First-principles data

According to r2SCAN, CaLaNi$_{8}$B$_{2}$ (P6/mmm) has a 2p orbital population per B atom (occupied states) of 2.8 and a B 2p-band center vs. E$_{F}$ (occupied states) of -4.36 eV. According to r2SCAN, K$_{2}$MgZrMo$_{4}$O$_{16}$ (C2/m) has a 3p orbital population per K atom (occupied states) of 6.0, a normalized first moment of the occupied K 3p projected density of states about the VBM of -10.94 eV, a 4d orbital population per Zr atom (occupied states) of 1.7, a normalized first moment of the occupied Zr 4d projected density of states about the VBM of -3.37 eV, a 4d orbital population per Mo atom (occupied states) of 3.4 and a normalized first moment of the occupied Mo 4d projected density of states about the VBM of -3.58 eV. At the r2SCAN+rVV10 level, Sc$_{2}$In$_{3}$NpSe$_{6}$ (C2/m) shows a 3d orbital population per Sc atom (occupied states) of 1.6, a 5s orbital population per In atom (occupied states) of 1.8, a normalized first moment of the occupied In 5s projected density of states about the VBM of -3.80 eV, a 5p orbital population per In atom (occupied states) of 1.0, a 6d orbital population per Np atom (occupied states) of 2.0 and a 5f orbital population per Np atom (occupied states) of 4.2. At the r2SCAN+rVV10 level, Sr$_{2}$SnSe$_{5}$ (P2$_{1}$2$_{1}$2) shows a 5s orbital population per Sn atom (occupied states) of 1.3, a normalized first moment of the occupied Sn 5s projected density of states about the VBM of -7.47 eV, a 5p orbital population per Sn atom (occupied states) of 2.0, a 4p orbital population per Se atom (occupied states) of 4.8 and a normalized first moment of the occupied Se 4p projected density of states about the VBM of -1.82 eV.